DFT results

MnPSe3 (manganese phosphorus triselenide) in R-3
functional: HSE06
remark: in its own antiferromagnetic order
magnetic moment: 0.0 μB per atom

A15 IrTi3
functional: r²SCAN
magnetic moment: 0.1 μB per atom

delta-TiH2 in Fm-3m
functional: vdW-DF3-opt2
magnetic moment: 0.0 μB per atom

B2 RuGa in Pm-3m
functional: vdW-DF2
magnetic moment: 0.0 μB per atom